crystal & symmetry & system & theory & electron work function [eV] \\
\hline
BaIrSnGe & P4/nmm & (1 0 0) surface plane, film thickness 10.5 Å & r2SCAN meta-GGA & 2.82 \\
ordered CdSe0.5Te0.5 & P4/nmm & (1 0 0) surface plane, film thickness 6.2 Å & vdW-DF3-opt2 & 5.14 \\
PdAl2 & - & (110)-oriented slab, ~15 Å thick, outermost Al replaced by Cd & HSE06 hybrid DFT & 4.13 \\
SrCaInN & Cmcm & (0 0 1) surface plane, film thickness 9.9 Å & DFT-LDA & 2.69 \\
ZrCd & P4/nmm & (1 1 0) surface plane, film thickness 8.7 Å & r2SCAN+SOC & 3.70 \\
TiPtAu & I4mm & (1 1 0) surface plane, film thickness 11.8 Å & DFT (PBEsol) & 4.85 \\
Ti3Ru4Al & I4/mmm & (1 0 0) surface plane, film thickness 4.3 Å & r2SCAN meta-GGA & 4.53 \\
ZrWSi & - & (001)-oriented slab, approximately 8 Å thick, indexed in the ordered unit cell, with Hf on the outermost Zr sites & MS1 & 4.29 \\